Simulation summary

a wurtzite-phase Zn0.67Mg0.33O (0001) layer between two grounded Hf-terminated HfN (111) contacts (8 cation planes thick, ordered alloy with zigzag chains of the rarer cation, rock-salt HfN strained to fit the film, single domain, planes counted from the interface that the polarization points away from) was studied in r²SCAN+rVV10 (remark: not checked against measurements; an interface reacted), where its average atoms-in-molecules (AIM) charge per cation in cation layer 1 equals 0.55 e, its average atoms-in-molecules (AIM) charge per cation in cation layer 2 equals 1.39 e, its average atoms-in-molecules (AIM) charge per cation in cation layer 3 equals 1.41 e, its average atoms-in-molecules (AIM) charge per cation in cation layer 4 equals 1.41 e, its average atoms-in-molecules (AIM) charge per cation in cation layer 5 equals 1.41 e and its average atoms-in-molecules (AIM) charge per cation in cation layer 6 equals 1.40 e.
an In-site vacancy near the interface of HfO2 atop In-terminated InAs(001) (3.5 Å into the InAs from interface 2, the lower cation-terminated (001) face of InAs against HfO2, at a site bonded to 4 As) was studied in HSE (remark: one site in one model; this method missed its lab check), where its isotropic As-75 hyperfine coupling constant of the atom with the largest spin density, charge state -2 equals 22.0 MHz.
Within HSE06 on r²SCAN geometries, an O atom (bonded to 1 Ga and 2 Zn; 2.91 Å from the defect) at an O vacancy with one H 2.9 Å away (charge -1; as H on metal; the missing O was bonded to 4 Zn; the metals nearest to the vacant site are Zn at 1.1 Å, Zn at 1.6 Å, Zn at 2.2 Å, Zn at 3.2 Å and Zn at 3.3 Å) in amorphous phase of In-Ga-Zn-O with 1:1:4 cation stoichiometry (remark: such values missed their lab check; a learned potential made the glass; metals trap two of the electrons, and in HSE06 such forms are almost never as stable as charge +1; includes a lasting rearrangement of the glass) is found to have a C_Q(¹⁷O) of -4.97 MHz.
Within TASK on r²SCAN geometries, heavily sulfur-doped BAs (F-43m, 2.3×10²¹ dopant atoms/cm³ on 6.25% of the arsenic sites) (periodic array of neutral dopants, at the undoped r2SCAN lattice, no spin-orbit coupling) (remark: the same calculation in HSE06 missed its lab check) is found to have a conduction-electron optical mass m_opt of 0.400 m_0 and an unscreened Drude plasma energy of 2.81 eV.
Mo(PF3)6(ads) → Mo(PF3)5(ads) + PF3(ads) on Si-terminated MoSi2(112) (tetragonal phase) precovered with 1.2×10¹⁴ N(CH3)2 per cm² (1.65 nm² cell) was studied in RPBE//rev-vdW-DF2, where its apparent activation energy relative to the gas-phase reactant equals 1.93 eV and its change in transition-state energy from the clean surface, with both energies relative to the gas equals -0.04 eV.
Within LDA, perovskite SrTiO3 with 1 Na for Sr and 1 Ta for Ti in 8 formula units (one quasi-random cell, stress-free, space group Cm, pseudocubic axes a ≤ b ≤ c, single domain at 0 K and fixed strain) (remark: the same calculation in r2SCAN+rVV10 missed its lab check; a very soft mode makes the permittivity uncertain along one axis; the cell is polar, so this may be a frozen ferroelectric's response; its symmetry isn't settled; omits the quantum motion that keeps real SrTiO3 non-polar) is found to have a Tr(ε_static)/3 of 201, a static k-value in the a direction of 236, a static εr along b of 183 and a static relative permittivity along the c axis of 183.
Within HISS, zirconium incorporated on the gallium sublattice complexed with an oxygen monovacancy (Zr_Ga–V_O) in β-gallium oxide (C2/m) (on the Ga site with 6 O neighbours at a mean 2.00 Å and the O site with 3 Ga neighbours at a mean 1.87 Å, net spin 1 μB at charge +2 and 0 μB at charge +1, in a metastable form at charge +2) (remark: one charge is never the lowest (negative U); the pair isn't bound at some charges) is found to have a total mass-weighted distortion ΔQ (+2/+1) of 3.93 amu^½ Å and a largest atom displacement on changing charge state, +2/+1 of 0.29 Å.
Rh(cod)Cp adsorbed on Rh(211) precovered with 11.2 H per nm² (1.78 nm² cell, cod: 1,5-cyclooctadiene) was studied in rev-vdW-DF2 (remark: this method missed its lab check on clean surfaces), where its formation energy (against Rh(cod)Cp(g)) equals -2.39 eV and its ΔE_ads relative to the clean surface (positive = weaker adsorption) equals 0.77 eV.
Within HSE06+D3(BJ)//r²SCAN+rVV10, an isolated Fe atom on a single WS2 layer (remark: the same calculation in r2SCAN+rVV10 missed its lab check on metal adatoms) is found to have an energy of adsorption from the free atom (negative for stable adsorption) of -0.778 eV.
Within r²SCAN, the substitutional-interstitial Mo-H pair (Mo on the Ru site) in hexagonal Ru (ruthenium) (P6_3/mmc) (96-site supercell, 3.31 Å apart, sharing 3 host neighbours, H beside 6 Ru) is found to have a change in relaxation volume upon pair formation of -0.1 Å³, a largest displacement among the host lattice atoms of 0.04 Å, a q_Bader(Mo) of 0.83 e, a nearest Mo–Ru separation of 2.65 Å, a distance of the molybdenum atom from its nominal lattice position of 0.01 Å and a q_Bader(H) of -0.20 e.
Within r²SCAN, oxygen replacing phosphorus at the indium core of the Lomer edge dislocation in cubic InP (indium phosphide) (F-43m) (Burgers vector 1/2⟨110⟩, line along ⟨110⟩, glide plane (001), core structure: 5/7 ring, one defect per 16.7 Å of line) (remark: the crystal between the cell's cores is strongly sheared) is found to have a dNN(O), bulk, q = +1 of 2.35 Å and a Lowdin charge of O, bulk defect in charge state +1 of -0.72 e.
A Pt atom (in C8H13Pt; bonded to 3 C, and to 4 Ta of the surface) of reacted Pt(MeCp)Me3 (split into C8H13Pt (on Ta) and CH3 (on Ta)) on clean Ta(110) surface (coverage 0.81 per nm²) was studied in r²SCAN+rVV10 (remark: other products may be lower), where its minimum bond distance r_min(Pt–C) equals 2.14 Å, its longest Pt–C bond length equals 2.16 Å, its shortest Pt–Ta_surf bond distance equals 2.65 Å, its maximum bond length r_max(Pt–Ta_surf) equals 3.27 Å and its vertical offset Δz from the highest non-H atom of the pre-adsorption surface equals 2.1 Å.
Within GGA-PBEsol, Ru at the Mo(110)/N-terminated wurtzite AlN(000-1) coincidence interface (one solute atom per 0.84 nm², matched at 6:5 surface cells, rotated by 19.5°, AlN strained by 1.4% and -0.6%) (remark: not checked against measurements; an idealized interface, with no sites tried inside the AlN) is found to have an impurity segregation energy from substitutional solution in bulk molybdenum, energetically most favourable site (negative if bound) of -0.55 eV.
an α-In2Se3-type monolayer of Ga2S2Se (S-Ga-Se-Ga-S from the bottom) (in a form with sixfold metals and the middle anion off-centre, on its own relaxed lattice) was studied in r²SCAN+rVV10 (remark: not checked against measurements), where its total-energy difference E − E(polar) equals 115.18 meV per 5-atom cell.
An In atom (bonded to 5 O at 2.05 to 2.26 Å; 2.3 Å from the defect's centre; 1.3 Å into the amorphous InGa3Zn2O8 from the interface) at an O vacancy with added 2 F (charge 0; 0.3 Å into the amorphous HfO2 from the interface) in a stack of bilayer of a-HfO2 on top of a-InGa3Zn2O8 was studied in r²SCAN ΔSCF on HSE06 geometries (remark: atoms' shifts narrowly missed their lab check; one small model of the interface), where its In 3d CLS vs. the same atom with the defect absent equals 0.18 eV.
Within r²SCAN+rVV10, an interstitial titanium atom (Ti_i) in tetragonal GaAlSb2 (P-4m2) (an ordered alloy) (remark: the spin is unsure; a lower state may be missing) is found to have an unpaired-spin count for q = +2 of 2, an unpaired-spin count for q = +1 of 3, a m_loc(Ti), q = +2, PAW-sphere projection of 1.45 μ_B and a m_loc(Ti), q = +1, PAW-sphere projection of 1.77 μ_B.